Calculated properties

Q: What does r2SCAN meta-GGA give for trigonal NaPd2Te3 (No. 164)?
A: The ρ is 6.32 g cm⁻³, the decomposition energy ΔE_d (compound minus competing phases) is 15 meV/atom, the energy of cohesion is 3.22 eV atom⁻¹ and the DOS at the Fermi level is 0.027 per eV per atom.

Task: estimate the r²SCAN+rVV10 result for BaNiO3-type BaTiSe3.
Answer: volume per atom 25.7 Å^3/atom

Q: What does r2SCAN meta-GGA give for MgCuAs (P63mc)?
A: The formation enthalpy is -0.40 eV atom⁻¹.

Q: What does HSE06 hybrid DFT give for monoclinic Li3NbO4 (No. 13)?
A: The magnetic moment is 0.00 μB/atom.

Q: What does r²SCAN+rVV10 give for Cs2KGaBr6 (Fm-3m)?
A: The magnetic moment is 0.00 μB/atom.

Q: What does r2SCAN meta-GGA give for monoclinic Zr2Nb3Si4 (No. 14)?
A: The magnetic moment is 0.00 μB/atom.

Q: What does DFT (PBE) give for Zr2N2S (P63/mmc)?
A: The calculated minimum vertical gap between the valence and conduction bands is 1.64 eV.

Q: What does r2SCAN meta-GGA give for Ca6GaSiN2 (Fm-3m)?
A: The modulus of rigidity is 48 GPa and the elastic modulus is 113 GPa.

Q: What does r2SCAN meta-GGA give for W2CoNiSi2 (C2/m)?
A: The magnetic moment is 0.08 μB/atom.

Task: estimate the HSE06 hybrid DFT result for K2CuTaS4 (Fddd).
Answer: magnetic moment 0.00 μB/atom

Q: What does HSE06 hybrid DFT give for cubic RbBaIrH6 (No. 216)?
A: The calculated minimum vertical gap between the valence and conduction bands is 4.41 eV.

Task: estimate the r²SCAN+rVV10 result for monoclinic TlBiSeI2 (No. 11).
Answer: formation enthalpy -0.55 eV atom⁻¹

Q: What does r2SCAN meta-GGA give for triclinic InWO4 (No. 2)?
A: The ρ is 8.41 g cm⁻³, the decomposition energy ΔE_d (compound minus competing phases) is 45 meV/atom and the energy of cohesion is 5.66 eV atom⁻¹.

Q: What does rev-vdW-DF2 give for orthorhombic SiNCl (No. 29)?
A: The volume per atom is 17.6 Å^3/atom.

Q: What does PBEsol+U+V (U and V by linear response) give for triclinic Cr2VO5 (No. 2) (element: Cr)?
A: The largest magnetic moment on any atom calculated with PBEsol+U+V is 2.50 μ_B.

Q: What does r²SCAN+rVV10 give for ThSe2 (Pnma)?
A: The ρ is 8.48 g cm⁻³, the decomposition energy ΔE_d (compound minus competing phases) is -91 meV/atom and the energy of cohesion is 5.96 eV atom⁻¹.
Measurements on it find a density of 8.5 g/cm³ (orthorhombic, 298 K).